We ran RPBE ΔSCF on r2SCAN+rVV10 geometries on a Ru atom (bonded to 7 C, and to 2 Al and 2 Ru of the surface) of intact adsorbed Ru(EtCp)2 on clean RuAl(110) surface (coverage 1.00 per nm²) (remark: its lab check passed, but had no case like this; partly dissociated, with a bond stretched by over 18%; its calibration, in a metal, may not carry over; at best metastable, as a reacted form is lower; less sure for a transition metal in a compound) and found that its Ru 3d5/2 core-level binding energy relative to EF (calibrated against one experimental peak) is 279.67 eV.